r2SCAN on HSE06 geometries predicts that Ba on Hf's site next to interstitial H in monoclinic HfO2 in P21/c (charge 0, spin 1/2, about C1 symmetry, nucleus: Hf with 7 O at 2.00 to 2.77 Å, 2.77 Å from the atom with the most spin) (remark: this charge is never the stable one; the isotropic part lacks core polarization) has a Hf-177 isotropic HFCC of -14.1 MHz and an axial part (A∥ − A_iso)/2 of the ¹⁷⁷Hf hyperfine tensor of 0.29 MHz.